Q: What does HSE06 give for a Sc-for-Hf substitution complexed with an Y-for-Hf substitution (ScHf–YHf) in monoclinic HfO2 (most stable configuration of each charge state) (remark: the pair may not be bound; not checked against measurements)?
A: The lowest principal value of the defect elastic dipole, q = -2, Fermi energy at the valence-band maximum (expansion positive) is 5.7 eV, the P2 (principal elastic dipole components ordered P1 ≤ P2 ≤ P3, positive = expansive), q = -2, EF = E_VBM is 8.7 eV and the maximum principal elastic dipole, charge -2, EF − E_VBM = 0 (positive for expansion) is 17.1 eV.